First-principles data

crystal; system; method; remark; result
amorphous In-Zn-O with In:Zn = 1:2; O atom (bonded to 4 Zn at 1.95 to 2.12 Å), defect-free, quenched sample 7; r²SCAN; "such values missed their lab check; a learned potential made the glass"; "¹⁷O quadrupole coupling constant (C_Q) 4.57 MHz; electric field gradient asymmetry parameter 0.12"
a-InGaZnO₄ (low density, 4.75 g/cc); "O atom (bonded to 2 In and 1 Zn; 2.88 Å from the defect) at an O vacancy holding one H (charge +1; as H on metal; the missing O was bonded to 2 In and 1 Ga; nearest metals Ga at 1.7 Å, In at 2.2 Å, In at 2.3 Å, Ga at 3.0 Å and Zn at 3.1 Å)"; r²SCAN; "such values missed their lab check; a learned potential made the glass"; "¹⁷O quadrupole coupling constant (C_Q) 5.22 MHz; electric field gradient asymmetry parameter 0.25"
amorphous Ga-Zn-O with Ga:Zn = 1:5; "O atom (bonded to 4 Zn; 3.68 Å from the defect) at interstitial H (charge -1; as a hydroxyl; nearest metals Zn at 2.3 Å, Zn at 2.3 Å, Zn at 2.4 Å, Zn at 2.4 Å and Zn at 2.5 Å)"; LAK on r2SCAN geometries; "such values missed their lab check; a learned potential made the glass; it may ionize in a larger cell; metals trap two of the electrons, and in HSE06 such forms are almost never as stable as charge +1; includes a lasting rearrangement of the glass; the sign means little, as η is near 1"; ¹⁷O quadrupole coupling constant (C_Q) 1.73 MHz
amorphous In-Ga-Zn oxide (In:Ga:Zn = 1:1:2); "O atom (bonded to 1 In, 1 Ga and 1 Zn; 3.85 Å from the defect) at interstitial H (charge -1; as a hydroxyl; nearest metals Ga at 2.3 Å, Zn at 2.4 Å, In at 3.0 Å, Ga at 3.1 Å and In at 3.1 Å)"; HSE06 on r2SCAN geometries; "such values missed their lab check; a learned potential made the glass; it may ionize in a larger cell; metals trap two of the electrons, and in HSE06 such forms are almost never as stable as charge +1"; ¹⁷O quadrupole coupling constant (C_Q) 4.05 MHz
amorphous In-Ga oxide (In:Ga = 1:1); "O atom (bonded to 2 In and 1 Ga; 2.74 Å from the defect) at an O vacancy (charge +2; the missing O was bonded to 1 In and 2 Ga; nearest metals Ga at 1.8 Å, Ga at 2.3 Å, In at 2.5 Å, In at 3.1 Å and In at 3.4 Å)"; HSE06 on r2SCAN geometries; "such values missed their lab check; a learned potential made the glass"; ¹⁷O quadrupole coupling constant (C_Q) 5.19 MHz
amorphous phase of In-Ga-Zn-O with 3:1:1 cation stoichiometry; "O atom (bonded to 3 In and 1 Ga; 2.96 Å from the defect) at an O vacancy (charge 0; the missing O was bonded to 4 In; nearest metals In at 1.8 Å, In at 1.9 Å, In at 2.3 Å, In at 2.8 Å and Zn at 3.8 Å)"; r²SCAN; "such values missed their lab check; a learned potential made the glass; the structure isn't a minimum in HSE06; includes a lasting rearrangement of the glass; the sign means little, as η is near 1"; "¹⁷O quadrupole coupling constant (C_Q) -3.03 MHz; electric field gradient asymmetry parameter 0.96"
amorphous Ga-Zn-O with Ga:Zn = 1:1; "O atom (bonded to 1 Ga and 2 Zn; to 1 Ga and 3 Zn without the defect; 3.14 Å from the defect) at an O vacancy (charge 0; the missing O was bonded to 1 Ga and 3 Zn; nearest metals Zn at 1.4 Å, Zn at 1.8 Å, Zn at 2.1 Å, Ga at 2.2 Å and Ga at 3.5 Å)"; HSE06 on r2SCAN geometries; "such values missed their lab check; a learned potential made the glass"; ¹⁷O quadrupole coupling constant (C_Q) 4.03 MHz
amorphous In-Ga-Zn oxide (In:Ga:Zn = 5:1:6); "O atom (bonded to 2 In and 2 Zn; 2.91 Å from the defect) at an O vacancy (charge +2; the missing O was bonded to 4 Zn; nearest metals Zn at 2.5 Å, Zn at 2.6 Å, Zn at 2.6 Å, Zn at 2.9 Å and Zn at 3.0 Å)"; LAK on r2SCAN geometries; "such values missed their lab check; a learned potential made the glass"; ¹⁷O quadrupole coupling constant (C_Q) -1.54 MHz
amorphous In-Ga-O with In:Ga = 1:5; "O atom (bonded to 1 In and 2 Ga; 2.66 Å from the defect) at an O vacancy holding two H (charge 0; as two H on metals; the missing O was bonded to 1 In and 2 Ga; nearest metals Ga at 2.0 Å, In at 2.0 Å, Ga at 2.4 Å, Ga at 3.0 Å and Ga at 3.2 Å)"; LAK on r2SCAN geometries; "such values missed their lab check; a learned potential made the glass"; ¹⁷O quadrupole coupling constant (C_Q) 4.31 MHz
a-Ga₂O₃; "O atom (bonded to 3 Ga; 3.19 Å from the defect) at an O vacancy holding one H (charge +1; as H on metal; the missing O was bonded to 3 Ga; nearest metals Ga at 1.8 Å, Ga at 2.2 Å, Ga at 2.3 Å, Ga at 3.1 Å and Ga at 3.6 Å)"; LAK on r2SCAN geometries; "such values missed their lab check; a learned potential made the glass"; ¹⁷O quadrupole coupling constant (C_Q) 3.67 MHz
amorphous In-Zn oxide (In:Zn = 1:5); "O atom (bonded to 2 In and 2 Zn; 3.80 Å from the defect) at interstitial H (charge +1; as a hydroxyl; nearest metals In at 2.5 Å, Zn at 2.5 Å, Zn at 2.6 Å, Zn at 2.8 Å and Zn at 2.8 Å)"; HSE06 on r2SCAN geometries; "such values missed their lab check; a learned potential made the glass; includes a lasting rearrangement of the glass"; ¹⁷O quadrupole coupling constant (C_Q) 2.85 MHz
amorphous phase of In-Ga-Zn-O with 2:1:2 cation stoichiometry; "O atom (bonded to 2 In, 1 Ga and 1 Zn; 3.53 Å from the defect) at interstitial H (charge -1; as a hydroxyl; nearest metals Zn at 2.6 Å, Zn at 2.7 Å, In at 2.7 Å, Ga at 3.0 Å and Zn at 3.2 Å)"; r²SCAN; "such values missed their lab check; a learned potential made the glass; it may ionize in a larger cell; metals trap two of the electrons, and in HSE06 such forms are almost never as stable as charge +1; includes a lasting rearrangement of the glass"; "¹⁷O quadrupole coupling constant (C_Q) -2.92 MHz; electric field gradient asymmetry parameter 0.20"
amorphous phase of In-Ga-Zn-O with 1:4:1 cation stoichiometry; "O atom (bonded to 1 In and 2 Ga; 2.84 Å from the defect) at interstitial H (charge -1; as a hydroxyl; nearest metals Ga at 2.3 Å, Ga at 2.5 Å, Ga at 2.5 Å, Ga at 2.9 Å and In at 3.3 Å)"; LAK on r2SCAN geometries; "such values missed their lab check; a learned potential made the glass; metals trap two of the electrons, and in HSE06 such forms are almost never as stable as charge +1; includes a lasting rearrangement of the glass"; ¹⁷O quadrupole coupling constant (C_Q) 6.10 MHz
amorphous In-Ga-Zn oxide (In:Ga:Zn = 4:1:1); "O atom (bonded to 3 In and 1 Ga; 2.63 Å from the defect) at an O vacancy (charge 0; the missing O was bonded to 2 In, 1 Ga and 1 Zn; nearest metals Zn at 1.7 Å, Ga at 1.7 Å, In at 2.4 Å, In at 2.4 Å and Ga at 3.3 Å)"; r²SCAN; "such values missed their lab check; a learned potential made the glass"; "¹⁷O quadrupole coupling constant (C_Q) 2.48 MHz; electric field gradient asymmetry parameter 0.76"
amorphous In-Ga-O with In:Ga = 1:2; "O atom (bonded to 1 In and 2 Ga; 2.90 Å from the defect) at interstitial H (charge +1; as a hydroxyl; nearest metals Ga at 2.3 Å, Ga at 2.4 Å, In at 2.5 Å, Ga at 3.0 Å and In at 3.0 Å)"; HSE06 on r2SCAN geometries; "such values missed their lab check; a learned potential made the glass; the sign means little, as η is near 1"; ¹⁷O quadrupole coupling constant (C_Q) 2.39 MHz
amorphous Ga-Zn-O with Ga:Zn = 1:2; "O atom (of a hydroxyl; neighbours Ga at 1.88 Å (which has 4 O), Zn at 1.96 Å (4 O); H at 0.993 Å; 0.99 Å from the defect) at interstitial H (charge +1; as a hydroxyl; nearest metals Zn at 2.4 Å, Ga at 2.4 Å, Zn at 2.5 Å, Zn at 2.7 Å and Ga at 2.9 Å)"; HSE06 on r2SCAN geometries; "such values missed their lab check; a learned potential made the glass"; "¹⁷O quadrupole coupling constant (C_Q) 6.15 MHz; electric field gradient asymmetry parameter 0.63"